Computed values

r²SCAN+U predicts that AlVO<sub>4</sub>B (space group Pnma, #62) has a calculated E<sub>g</sub>^dir of 2.57 eV. r²SCAN+U gives KVO<sub>5</sub>P (space group P4/n, #85) (remark: the magnetic order is undecided) a magnetization M of 0.1 μB/atom. r²SCAN+rVV10 gives Bi4OTe3IF3 (space group Cm) a magnetization M of 0.0 μB/atom. r²SCAN+rVV10 predicts that MgSn3As2Br2 (space group R3m) has a magnetization M of 0.0 μB/atom.